Within PBEsol + transition-state theory with r2SCAN vibrations, Pd2Si in P-62m (stoichiometric crystal) (remark: the same calculation in r2SCAN missed its lab check on diffusion in compounds; the vibrations may not be converged with the k-points; the crystal distorts easily, so it may depend on the cell; may be far off, as the crystal is nearly unstable; a lower path may exist) is found to have a base-10 logarithm of the net-transport diffusion coefficient of silicon along [001], as distinct from its tracer value, in cm²/s at 100 °C of -18.0, a base-10 logarithm of the net-transport diffusion coefficient of silicon along [001], as distinct from its tracer value, in cm²/s at 300 °C of -14.2 and a base-10 logarithm of the net-transport diffusion coefficient of silicon along [001], as distinct from its tracer value, in cm²/s at 400 °C of -13.3.